DFT results

- a-InGaO (In:Ga = 3:1), O atom (bonded to 3 In and 1 Ga; 2.94 Å from the defect) at an O vacancy holding two H (charge +2; as one H on metal and a hydroxyl; the missing O was bonded to 3 In; nearest metals In at 1.8 Å, In at 2.2 Å, In at 2.3 Å, In at 3.7 Å and In at 3.7 Å): DFT (r2SCAN) (remark: such values missed their lab check; a learned potential made the glass) quadrupole coupling C_Q of ¹⁷O -2.47 MHz, field-gradient asymmetry η 0.72
- low-density a-InGaZnO4 (ρ = 4.75 g/cm³), O atom (bonded to 3 In; 3.32 Å from the defect) at interstitial H (charge -1; as H on metal; nearest metals Ga at 1.6 Å, In at 2.9 Å, Zn at 2.9 Å, In at 3.1 Å and Zn at 3.1 Å): LAK on r2SCAN geometries (remark: such values missed their lab check; a learned potential made the glass; the structure isn't a minimum in HSE06; usually not the lowest form at this charge; includes a lasting rearrangement of the glass) quadrupole coupling C_Q of ¹⁷O 2.55 MHz